Simulation summary

[r2SCAN meta-GGA] Pd₂Nb (Immm), Sn at infinite dilution (remark: it replaces Pd; with a chemical potential of -0.63 eV for the replaced atom): impurity solution energy relative to its pure element = -0.30 eV
[r2SCAN meta-GGA] Pd₇Fe (Fm-3m), (111)-oriented surface, FePd₃ termination above 4 Pd: electron work function = 5.04 eV
[r2SCAN meta-GGA] Ni₄Ge₃Si (P2₁/m), (10-1)-oriented surface, Ge termination above Ni: surface energy σ = 1.81 J m-2
[r2SCAN with HSE06 band edges] Zn₂Si₂SbAs₃ (C2), Tb(Zn), growth conditions giving the lowest defect formation energy: ΔE_f(q = +1) with the Fermi energy at the VBM = 1.75 eV, ΔE_f(q = 0) with the Fermi energy at the VBM = 2.91 eV, ΔE_f(q = -1) with the Fermi energy at the VBM = 4.25 eV, ΔE_f(q = -2) with the Fermi energy at the VBM = 6.17 eV, ΔE_f(q = -3) with the Fermi energy at the VBM = 7.82 eV
[r2SCAN meta-GGA] PdHfSb (Pnma), La at infinite dilution (remark: it replaces Hf; with a chemical potential of -0.6 eV for the replaced atom): impurity solution energy relative to its pure element = -1.63 eV
[r2SCAN+rVV10 with HSE06 band edges] gamma-GaSe (R3m), I on Se's site, site 3a at 0 0 0.29: number of unpaired spins in charge state +1 = 0.00, number of unpaired spins in charge state 0 = 1, number of unpaired spins in charge state -1 = 0.00
[PBE0] baddeleyite (ZrO₂), Nb(Zr)–Ga(Zr) center (remark: the host may rearrange around Ga_Zr–Nb_Zr(+2)): (+2/+1) thermodynamic transition level above the valence band edge = 0.75 eV
[r2SCAN with HSE06 band edges] orthorhombic ZrCaO₃ (Pnma), N(O), position 8d, fractional coordinates 0.2, 0.56, 0.7, growth limit with the lowest E_form for this defect: E_form (E_F at midgap) = 1.64 eV
[r2SCAN meta-GGA] Al₃InN₄ (Cm), (10-1)-oriented surface, N termination above 2 Al, N and InAlN₂, from the bulk band edges: E_vac − E_VBM = 6.24 eV
[r2SCAN+U] Ni₂SrF₆ (P-31m), (11-20)-oriented surface, 2 F termination above F: site-projected magnetic moment of the outermost Ni atoms = 1.70 μ_B
[r2SCAN with HSE06 band edges] Pt₂Bi₂O₇ (Fd-3m), Cl(O), on the 48f position with (x, y, z) = (0.42, 0.12, 0.12) (remark: further charges may be stable): number of unpaired spins in charge state +1 = 0.00, number of unpaired spins in charge state 0 = 1
[r2SCAN meta-GGA] CdMgSi₂P₄ (I-4), (101)-oriented surface, a half-occupied layer of Cd termination above P: average surface energy of the two slab faces = 1.13 J m-2, average tensile surface stress (τ_11 + τ_22)/2 = 0.9 N/m